Calculations on a free-standing 2D crystal of GeAsSe with HSE03 yield a theoretical largest energy gap near the Fermi level of 2.610 eV and a theoretical electronic gap between occupied and empty levels of 2.610 eV.
With PBEsol, we obtain for molybdenum monophosphide [#187] a density of states within about 0.2 eV of the Fermi energy of 0.383 states/eV per atom and a ⟨v_F⟩ of 6.331 10⁵ m/s.
With r2SCAN+D3(BJ), we obtain for the (110) surface of beta-LiPb [Pm-3m] (7.4 Å film) (remark: doubtful: it includes the strain energy of another functional's geometry) an E_surf of 0.6 J m⁻².
Calculations on Cl_S in Li5CuO2S [#123] (substitution level 1/4) with PBE yield a unit-cell parameter a of 3.876 angstrom, a c of 7.605 angstrom, an average distance from the impurity site to the 12 nearest atoms of 2.771 angstrom and a relative change in volume per atom of 0.182 %.
Calculations on the (110) surface of HfTiC2 [#123] (film 4.5 angstroms in thickness) with PBEsol yield an E_surf of 1.9 J m⁻².
Calculations on a (001) film of CoFe (about 8 Å thick ({110} on the underlying cubic axes), with Ru for the outermost Fe) with r2SCAN yield a net spin moment of 1.3 μB/atom.
Calculations on neutral In_Sb in indium monoantimonide [#156] (36 atoms per supercell) with LDA (remark: doubtful) yield a M_tot per cell of 0.002 Bohr magnetons.
Experiment gives Cs2TiCl6 (Fm-3m) a = 10.23 Å and a density of 3.28 g/cm³ (298 K). Calculations on vacancy-ordered double perovskite cesium titanium(IV) chloride with PBEsol yield a unit-cell parameter a of 10.16 angstrom, a mass density of 3.335 g/cc, an average nearest-neighbor distance of 2.621 angstrom and a separation of the closest pair of atoms of 2.342 angstrom.